When P bound to the Al vacancy in ruthenium monoaluminide (Pm-3m) (P next to 8 Ru and 6 Al, including the vacancy's formation, P taken from PH3 with release of H2, removed Al referred to the pure element) is calculated with PBEsol on rescaled r2SCAN geometries (remark: not checked against measurements), the dissolution energy neglecting zero-point vibrations is -0.55 eV and the zero-point-corrected dissolution energy (zero-point term from r²SCAN) is -0.74 eV.

When an ordered monolayer of the thiol C6H6S (R-SH → RS* + ½ H2, R = phenyl) on pristine Ru(0001) (3.17 molecules per nm², 1 per cell) is calculated with optB88-vdW on rev-vdW-DF2 geometries (remark: not checked against measurements), the grafting energy per molecule from the vapour onto the ungrafted surface (favourable when negative) is -2.56 eV.

We ran r2SCAN+rVV10 on rescaled rev-vdW-DF2 geometries on nitrogen in-diffusion at Mo(110) (1.8 N atoms/nm², from its most stable site up to 2.15 Å deep to that 2.15 to 4.3 Å deep) and found that its overall energy barrier without zero-point correction is 1.72 eV.

We ran HSE06 on r2SCAN+rVV10 geometries on ZrO2:(Ga,Ta) in the polar Pca2₁ phase, on 3.12% and 3.12% of cation sites respectively (stress-free, one quasi-random Zr30GaTaO64 cell, uniform polarization reversal with the polar and spacer layers swapping roles) (remark: not checked against measurements; the band's highest image may be no saddle; may be too low, as this method's own top may lie elsewhere; another path to the same state is lower) and found that its ferroelectric switching barrier is 24.7 meV per formula unit.

We ran scalar-relativistic r2SCAN on a two-atom system of uncharged Cr and Ba in free space (lowest electronic state found) and found that its highest occupied molecular orbital energy at a separation of 2.2 Å is -2.87 eV, its highest occupied molecular orbital energy at a separation of 2.4 Å is -2.64 eV, its highest occupied molecular orbital energy at a separation of 2.6 Å is -2.41 eV and its highest occupied molecular orbital energy at a separation of 2.8 Å is -2.95 eV.

We ran LAK on r2SCAN geometries on an O atom (bonded to 4 In at 2.16 to 2.32 Å) in non-crystalline In–Ga–Zn oxide with [In]:[Ga]:[Zn] = 10:1:1 (defect-free, quenched sample 2) (remark: such values missed their lab check; a learned potential made the glass) and found that its ¹⁷O QCC (C_Q) is 2.43 MHz.

When gaseous RuHCl2⁺ (triplet, cation of: dichlorohydridoruthenium) is calculated with ωB97X-D3(BJ), the vibrational wavenumber in the harmonic approximation (mode 1 out of 6, lowest first) is 109 cm-1, the vibrational wavenumber in the harmonic approximation (mode 2 out of 6, lowest first) is 420 cm-1, the vibrational wavenumber in the harmonic approximation (mode 3 out of 6, lowest first) is 494 cm-1, the vibrational wavenumber in the harmonic approximation (mode 4 out of 6, lowest first) is 496 cm-1, the vibrational wavenumber in the harmonic approximation (mode 5 out of 6, lowest first) is 641 cm-1 and the vibrational wavenumber in the harmonic approximation (mode 6 out of 6, lowest first) is 2273 cm-1.

We ran RPBE on r2SCAN geometries on Re replacing W at the peak of the γ-surface path for a 1/2[1-11] displacement on (110) in wolfram (Im-3m) (remark: not checked against measurements) and found that its E_seg at the site nearest the fault plane, negative for binding is -0.227 eV.